DFT results

V5CN4 in R-3m, +1% biaxial strain in the (11-20) plane by r2SCAN → theoretical band gap Eg 0.0 eV
10H-CSi in P3m1, under 15 GPa pressure by GFN1-xTB (tight binding) → theoretical band gap Eg 2.3 eV [experimental value: CSi (phase not stated) at ambient pressure: band gap 3.0 eV (indirect, at low temperature)]
ordered Ge0.75Sn0.25 in P3m1 by PBE0 (remark: doubtful: the step to a band edge, which was taken from another method's bands, may not hold here) → theoretical band gap Eg 0.5 eV
ordered SnS0.375Se0.375Te0.25 in Pm by rev-vdW-DF2 → theoretical band gap Eg 0.3 eV